{"compound": "a-HfO2 with a surface OH coverage of 6.7 per nm²", "system": "reaction O-H* + MoCl5 → O-MoCl4* + HCl at a full inhibitor layer of trimethoxy(propyl)silane (bound by Si(nPr)(OMe)3 + H* → SiC5H13O2* + CH4O; 2.5 per nm²), 1.19 nm² supercell", "method": "rev-vdW-DF2//r2SCAN+rVV10", "remark": "not checked against measurements; one patch of a glass that a learned potential made; other bonds change too", "ΔE_rxn (separated reactants → separated products) [eV]": 1.50}
{"compound": "TiN(111), with a full layer of O in the places of the next N, and H on one O in three", "system": "reaction Mo(C6H6)2 → Mo(C6H6)* + C6H6, 0.93 nm² cell", "method": "RPBE//r2SCAN+rVV10", "remark": "r2SCAN+rVV10 missed its lab check on barriers; a lower path may exist; a structure isn't fully relaxed", "energy barrier with respect to the adsorbed state [eV]": 2.15, "TS energy relative to separated reactants [eV]": 2.28}
{"compound": "clean W(110)", "system": "MoO2Br2 adsorbed on a full inhibitor layer of bis(dimethylamino)dimethylsilane (bound by SiMe2(NMe2)2 → SiC4H12N* + C2H6N*; 1.3 per nm²), 1.48 nm² supercell", "method": "transition-state theory on optB88-vdW//r2SCAN+rVV10", "remark": "not checked against measurements; with estimated vibrations", "Arrhenius activation energy of molecular desorption at 400 °C [eV]": 0.97, "log10 k_des (k_des in s⁻¹) for desorption of the intact molecule at 250 °C": 9.8, "log10 k_des (k_des in s⁻¹) for desorption of the intact molecule at 400 °C": 11.9, "log10 k_des (k_des in s⁻¹) for desorption of the intact molecule at 550 °C": 13.2}
{"compound": "α-cristobalite SiO2(101) slab terminated with OCH3 at 4.9 groups/nm²", "system": "reaction C-H* + RuO4 → C-(RuO4·H)*, 1.63 nm² supercell", "method": "HSE06-D3(BJ)//r2SCAN+rVV10", "remark": "r2SCAN+rVV10 missed its lab check on barriers; its electronic state is in doubt", "energy barrier with respect to the adsorbed state [eV]": 0.93, "TS energy relative to separated reactants [eV]": 0.44}
{"compound": "clean Cu(111)", "system": "reaction HfCp(NMe2)3 → C11H22HfN3* + H* (by C-H scission; HfCp(NMe2)3 = (cyclopentadienyl)tris(dimethylamido)hafnium) at a full inhibitor layer of butyltrihydroxysilane (bound by Si(nBu)(OH)3 → SiC4H11O3* + ½ H2; 5.4 per nm²), 1.48 nm² supercell", "method": "optB88-vdW//r2SCAN+rVV10", "remark": "not checked against measurements; a surface atom is drawn up, over an unknown barrier; from a constrained structure, not a true saddle; the reference layer relaxed to a lower form", "TS energy relative to separated reactants [eV]": 2.84, "energy barrier with respect to the adsorbed state [eV]": 3.60, "TS energy on the inhibited surface relative to that on the uninhibited surface, each at its best site [eV]": 3.38}
{"compound": "clean Ru(0001)", "system": "HfCl4 adsorbed on a full inhibitor layer of octylphosphonic acid (bound by OctPO3H2 → PC8H18O3* + ½ H2; 5.7 per nm²), less one molecule per cell,, 1.57 nm² periodic slab, gas held at 10 Pa", "method": "transition-state theory on rev-vdW-DF2//r2SCAN+rVV10", "remark": "not checked against measurements; the adsorbed precursor has a lower state, perhaps behind a barrier; the reference layer relaxed to a lower form; with estimated vibrations", "log10 of the equilibrium fractional coverage by the intact molecule at 250 °C, ignoring reactions": -7.7}
{"compound": "bare (110) face of NiAl", "system": "reaction HfCl4 → HfCl3* + Cl* at a full inhibitor layer of butanethiol (bound by BuSH → C4H9S* + ½ H2; 6.5 per nm²), 0.92 nm² periodic slab, gas held at 10 Pa", "method": "transition-state theory on optB88-vdW//r2SCAN+rVV10", "remark": "not checked against measurements; an inhibitor lifts off the surface, over an unknown barrier; from a constrained structure, not a true saddle; includes a rearrangement of the surface; its electronic state is in doubt; the final products' energy is unknown; the inhibitors move aside, over an unknown barrier; with estimated vibrations", "lg(r_net / s⁻¹) per site, competing pathways excluded, T = 150 °C": -31.1, "lg(r_net / s⁻¹) per site, competing pathways excluded, T = 250 °C": -25.2, "lg(r_net / s⁻¹) per site, competing pathways excluded, T = 350 °C": -21.2}